Calculated properties

interstitially incorporated La in amorphous CaMgSi2O6, E_F − E_VBM = E_g/2
functional: DD-PBE0 on r²SCAN geometries
remark: not checked against measurements; a learned potential made the glass
most stable charge state: 3 e

α-AlF3(01-12) at its sixfold site, ligand transfer F* + B(CH3)3 → CH3* + BF(CH3)2, which hands CH3 to a top Al atom (originally bonded to 6 F), 1.92 nm² cell
functional: HSE06-D3(BJ)//r²SCAN+rVV10
remark: not checked against measurements
energy of the most strongly bound state found (relative to the separated reactants): -0.84 eV
reaction energy (from the most strongly bound state found to the separated products): 1.29 eV

m-zirconium(IV) oxide, arsenic substitutional on zirconium, spin magnetic moments of 0 and 1 μB in charge states +1 and 0, respectively
functional: HISS
remark: one charge is never the lowest (negative U); one vibration describes it poorly; the carrier changes its orbital on the way; such barriers missed their lab check, and real ones can be far lower
Marcus capture barrier (electron capture at charge +1): 0.01 eV

4H-carborundum, beryllium substitutional on silicon complexed with hydrogen at an interstitial site, 4H polytype, charge 0, spin 1/2, on the quasi-cubic site of Si, about C1 symmetry, nucleus: Si with 4 C at 1.87 to 1.90 Å, 1.87 Å from the atom with the most spin
functional: PBEsol on HSE06 geometries
net spin on the atom (in its Voronoi cell): 0.006 electrons